Computed values

With r2SCAN+SOC, we obtain for Zr7TaC4 (space group P3m1, #156) (remark: doubtful: it includes the strain energy of another functional's geometry) a ΔH_mix relative to Zr2C (P-3m1) and Ta2C (P-3m1) of 24.97 meV/atom.
With r2SCAN+SOC, we obtain for ZrTa7C4 (space group P3m1, #156) (remark: doubtful: it includes the strain energy of another functional's geometry) a ΔH_mix relative to Zr2C (P-3m1) and Ta2C (P-3m1) of 19.28 meV/atom.